Calculated properties

## aqueous [PbCl3]⁻ ion, trigonal-pyramidal coordination, total spin 0
ωB97M-V/SMD//B3LYP-D4 with no outer waters results
Pb IAO atomic charge: 0.97 e
average net charge per Cl ligand from IAO population analysis: -0.66 e

## uncharged aqueous species [Pb(C2H6O7P2)(H2O)3], roughly square pyramidal, singlet, ligand bound by 2 phosphoryl O, protonated at alcohol O and phosphoryl O ×2; ligand, in any protonation state: 1-hydroxyethane-1,1-diphosphonate
ωB97M-V/SMD//B3LYP-D4 with no outer waters results
Pb IAO atomic charge: 1.32 e
intrinsic atomic orbital charge on the 1-hydroxyethane-1,1-diphosphonate ligand: -1.44 e
mean IAO charge of the aqua ligands: 0.04 e
most positive H atomic charge (IAO): 0.433 e